1. an extra W atom in phosphosilicate glass with one P to eight Si, Fermi level at mid-gap: DFT-r2SCAN (remark: not checked against measurements; the glass is a bond-switching model; no lower charge was tried) thermodynamically stable charge state 0.00 e
2. gallium interstitial in amorphous Y$_2$O$_3$, E$_F$ = (E$_{VBM}$ + E$_{CBM}$)/2: DD-PBE0 on r2SCAN geometries (remark: not checked against measurements; a learned potential made the glass) thermodynamically stable charge state 3 e
3. extra Rh atom in PSG with P:Si = 1:8, E$_F$ = (E$_{VBM}$ + E$_{CBM}$)/2: DD-PBE0 on r2SCAN geometries (remark: not checked against measurements; the glass is a bond-switching model) thermodynamically stable charge state 1 e
4. cubic InP in F$\bar{4}$3m, substitutional Si on the P site at the In-core 90° Shockley partial, Burgers vector 1/6⟨112⟩, line along ⟨110⟩, glide plane (111), core structure: glide set, with the double-period reconstruction, one defect per 16.7 Å of line: HSE06 on r2SCAN geometries (remark: not checked against measurements) equilibrium charge state q at the dislocation core for E$_F$ = E$_{VBM}$ + 64% of E$_g$ 1 e, equilibrium charge state q in the bulk for E$_F$ = E$_{VBM}$ + 64% of E$_g$ -1 e, ε(0/-1) − E$_{VBM}$ in the bulk 0.14 eV
5. Ge in Fd-3m, Al on Ge's site at the Lomer edge dislocation, Burgers vector 1/2⟨110⟩, line along ⟨110⟩, glide plane (001), core structure: 5/7 ring, one defect per 16.1 Å of line: HSE06 on r2SCAN geometries (remark: not checked against measurements; an electronic state is unsure; the crystal between the cell's cores is strongly sheared) equilibrium charge state q at the dislocation core for E$_F$ = E$_{VBM}$ + 12% of E$_g$ -1 e, equilibrium charge state q in the bulk for E$_F$ = E$_{VBM}$ + 12% of E$_g$ -1 e
6. borosilicate glass with four B for every 15 Si, containing one interstitial W atom, E$_F$ = (E$_{VBM}$ + E$_{CBM}$)/2: r2SCAN+rVV10 on r2SCAN geometries (remark: not checked against measurements; the glass is a bond-switching model; no lower charge was tried) thermodynamically stable charge state 0.00 e